DFT results

otherwise hydrogen-terminated Si(001) 2x1 surface, reaction Si2H6(g) → SiH3* + SiH3* (dissociative adsorption; SiH3 goes to the Ge atom and SiH3 to the Si atom) at neighbouring atoms of two dimers in one row (bare Si and bare Ge), 2.36 nm² cell | r2SCAN+rVV10 | transition-state interatomic distance of the Si–Ge bond made in the reaction 3.06 Å | R(Si-Si) in the transition-state geometry, new bond 2.81 Å | TS bond length of the Si–Si bond that is cleaved 2.40 Å | lower bound on the imaginary vibrational wavenumber of the transition state 104 cm^-1
clean Ge(001) 2×1, reaction SiH3Cl(g) → SiH2Cl* + H* (dissociative adsorption) at neighbouring atoms of two dimers in one row (bare Ge and bare Ge), 2.56 nm² cell | r2SCAN+rVV10 | transition-state interatomic distance of the Si–Ge bond made in the reaction 2.67 Å | transition-state interatomic distance of the H–Ge bond made in the reaction 1.81 Å | d(Si–H) at the TS (bond cleaved) 1.70 Å | lower bound on the imaginary vibrational wavenumber of the transition state 116 cm^-1
otherwise hydrogen-terminated Ge(001) 2x1 surface, reaction SiH2Cl2(g) → SiH2Cl* + Cl* (dissociative adsorption; SiH2Cl goes to the Ge atom and Cl to the Sn atom) at the two atoms of one dimer (bare Ge and bare Sn), 2.56 nm² cell | r2SCAN+rVV10 | transition-state interatomic distance of the Si–Ge bond made in the reaction 2.61 Å | transition-state interatomic distance of the Cl–Sn bond made in the reaction 2.58 Å | d(Si–Cl) at the TS (bond cleaved) 2.39 Å | lower bound on the imaginary vibrational wavenumber of the transition state 145 cm^-1
clean Si0.75Ge0.25(001)-2×1, strained to the lattice of Si (−1.0%), reaction SiH3CH3(g) → SiH2CH3* + H* (dissociative adsorption) at the two atoms of one dimer (bare Ge and bare Ge), 2.36 nm² cell | r2SCAN+rVV10 (remark: one random arrangement of the alloy) | transition-state interatomic distance of the Si–Ge bond made in the reaction 2.73 Å | transition-state interatomic distance of the H–Ge bond made in the reaction 1.63 Å | d(Si–H) at the TS (bond cleaved) 1.85 Å | lower bound on the imaginary vibrational wavenumber of the transition state 281 cm^-1
clean Ge(001) 2×1, reaction Si2H6(g) → Si2H5* + H* (dissociative adsorption; Si2H5 goes to the Ge atom and H to the Ga atom) at the two atoms of one dimer (bare Ge and bare Ga), 2.56 nm² cell | r2SCAN+rVV10 | transition-state interatomic distance of the Si–Ge bond made in the reaction 2.79 Å | transition-state interatomic distance of the H–Ga bond made in the reaction 1.71 Å | d(Si–H) at the TS (bond cleaved) 1.69 Å | lower bound on the imaginary vibrational wavenumber of the transition state 195 cm^-1